First-principles data

DFT-PBEsol gives a (112̄0)-oriented IGZO surface (space group #160) (6.6 Å film) an E_vac − E_CBM of 4.74 eV.

r²SCAN+rVV10 predicts that a (010)-oriented ordered Hf₀.₅Zr₀.₅O₂ surface (space group #11) (7.1 Å film) has an E_vac − E_CBM of 2.11 eV.

HSEsol predicts that a (100)-oriented LaZnSbO surface (space group #129) (4.2 Å film) has an E_vac − E_CBM of 2.71 eV.

DFT (LDA) gives the (100) surface of Ag2S (space group Cmcm) (4.7 Å film) an E_vac − E_CBM of 3.91 eV. In the lab, Ag2S (P21/c) shows an electron affinity of 3.66 eV.

DFT-PBE gives a (112̄0)-oriented wurtzite boron nitride surface (8.9 Å film) an E_vac − E_CBM of 2.79 eV. In experiments on BN (cubic, F-43m), the electron affinity is -0.3 eV.

DFT-PBE gives a (010)-oriented ordered AsSbS₁.₅Te₁.₅ surface (space group #12) (8.0 Å film) an E_vac − E_CBM of 3.83 eV.

hybrid DFT (HSE06) predicts that a (112̄0)-oriented ordered In₀.₅Al₀.₅P₀.₅As₀.₅ surface (space group #160) (8.2 Å film) has an E_vac − E_CBM of 3.71 eV.

vdW-DF2 gives a (112̄0)-oriented Al₃As₂Sb surface (space group #156) (8.3 Å film) an E_vac − E_CBM of 4.07 eV.

hybrid DFT (HSE06) gives a sheet of GeCrTe3 an E_vac − E_CBM of 4.14 eV.

PBE+D3(BJ) predicts that a (112̄0)-oriented lithium arsenide surface (space group #191) (9.0 Å film) has an E_vac − E_CBM of 2.71 eV.

rVV10 predicts that an atomically thin sheet of boron phosphide (space group #194) (2 layers) has an E_vac − E_CBM of 4.72 eV.

AM05 predicts that a (101̄0)-oriented 2H-aluminum phosphide surface (13.4 Å film) has an E_vac − E_CBM of 3.85 eV.

revPBE predicts that a (100)-oriented Zn₃SSe₂ surface (space group #36) (5.9 Å film) has an E_vac − E_CBM of 2.92 eV.

DFT-PBE predicts that the (001) surface of monoclinic ZrO2 (space group P21/c) (7.8 Å film) has an E_vac − E_CBM of 3.21 eV. In the lab, ZrO2 (phase not stated) shows an electron affinity of 2.4 eV.

HSE03 gives a neutral Se antisite on the Ga site (Se_{Ga}) (next to 1 Al, 2 S and 1 Se) in a sheet of AlGa₅Se₃S₃ (36-atom cell) (remark: doubtful) an E_vac − E_CBM of 5.61 eV.

LAK predicts that a (0001)-oriented tin dioxide surface (space group #154) (10.4 Å film) has an E_vac − E_CBM of 5.38 eV. As measured, SnO2 (P42/mnm) has an electron affinity of 4.5 eV.

DFT (r2SCAN) predicts that the (010) surface of α-Bi2O3 (space group P21/c) (8.1 Å film) has an E_vac − E_CBM of 2.32 eV.

PBEsol+D3(BJ) predicts that an atomically thin sheet of aluminum monoselenide (space group #12) (2 layers) has an E_vac − E_CBM of 3.45 eV.

DFT-PBE predicts that an atomically thin sheet of Bi₃SbTe₆ has an E_vac − E_CBM of 4.25 eV.

optB88-vdW gives an atomically thin sheet of GeBiSbTe₄ (space group #160) (2 layers) (remark: doubtful) an E_vac − E_CBM of 4.23 eV.

rev-vdW-DF2 gives an atomically thin sheet of MoSeTe (space group #156) (2 layers) an E_vac − E_CBM of 3.77 eV.

DFT-PBEsol gives a (112̄0)-oriented layered α-lithium aluminate surface (11.2 Å film) an E_vac − E_CBM of 2.23 eV.

DFT (LDA) predicts that a (010)-oriented GeSi₂N₄ surface (space group #11) (4.4 Å film) has an E_vac − E_CBM of 5.59 eV.

DFT (r2SCAN) gives the (11-20) surface of GaAl2PAs2 (space group P3m1) (7.9 Å film) an E_vac − E_CBM of 4.19 eV.